With r2SCAN+rVV10, we obtain for the (101) surface of KLiMgSiS4 (space group I-4) (remark: perhaps lowered by a distortion) a surface energy of 0.54 J m-2.
With HSEsol, we obtain for Ba$_{2}$RbSiO$_{4}$F (space group I4/mcm, no. 140) a formation enthalpy of -3.05 eV/atom.
With r²SCAN, we obtain for the (010) surface plane of titanium niobium carbide (TiNb$_{2}$C$_{3}$) (space group Immm, no. 71) a surface energy of 1.66 J m-2.
With r²SCAN, we obtain for the (211) surface plane of iridium gallium germanide (Ir$_{3}$Ga$_{3}$Ge$_{4}$) (space group Im$\bar{3}$m, no. 229) a WF of 4.53 eV.